According to r2SCAN with half a core hole, an O atom (of a hydroxyl; neighbours Ga at 2.00 Å (which has 5 O), In at 2.28 Å (5 O); H at 0.982 Å; 0.98 Å from the defect) at interstitial H (charge +1; as a hydroxyl; nearest metals Ga at 2.4 Å, In at 2.6 Å, Ga at 2.8 Å, Ga at 2.9 Å and Zn at 3.0 Å) in am-InGaZnO₄ (convolved with a 1 eV broadening function, energies calibrated on the observed peak of ZnO) (remark: not checked against measurements; a learned potential made the glass; includes a lasting rearrangement of the glass) has a cross section at the 1st of 2 maxima in the O K-edge NEXAFS spectrum of 0.71 Mb and an oxygen K-edge photoabsorption cross section at peak 2 of 2 of 1.65 Mb.